Calculated properties

Q: What does a mean-field microkinetic model on rev-vdW-DF2 (worse than guessing on published processes) give for thermal atomic layer deposition of Ni on Ni(111) from NiCl₂ and SiH₄, with NiCl₂ dosed first (doses: 10 Pa for 2 s then 100 Pa for 10 s, with 5 s purges) (remark: this model missed its lab check; growth may be false or begin too cold, as the functionals may put it too far downhill; some by-products' volatility is assumed; rests on which adsorbates are assumed to crowd each other; the precursor would condense; the film may be impure)?
A: The ALD process window, max. temperature (50–400 °C scanned) is 350 °C.